(2×1)-reconstructed Si₀.₅Ge₀.₅(100) surface with one H bonded to each dimer atom and 3.3 HF per nm² added afterward, recoil ejection of SiHF from the surface, kick along the outward normal to the group SiHF as a whole, which has 2 Si-Ge bonds to the surface and whose Si lies 3.13 Å below the highest atom, 1.22 nm² cell at 0 K, one trajectory after a recoil of 5.479 eV | r²SCAN molecular dynamics | outward z-displacement of SiHF at time 212.54 fs: 3.5 angstrom | outward z-displacement of SiHF at time 275.54 fs: 4.01 angstrom | outward z-displacement of SiHF at time 340.04 fs: 4.5 angstrom